Calculated properties

compound, space group, system, method, remark, ¹⁷⁷Hf Fermi contact hyperfine interaction [MHz], ¹⁷⁷Hf dipolar HFC A_dip (A∥ = A_iso + 2A_dip) [MHz]
polar orthorhombic hafnium oxide, "Pca2_1, No. 29", "Ti_{Hf}–F_{O} pair, charge 0, spin 1/2, on the O site with 3 Hf at a mean 2.10 Å, about C1 symmetry, nucleus: Hf with 7 O at 2.04 to 2.24 Å, 3.9 Å from the atom with the most spin", r²SCAN on HSE06 geometries, hardly checked against measurements for such a metal; the electron may be partly the host's own; the isotropic part lacks core polarization, 4.21, 0.29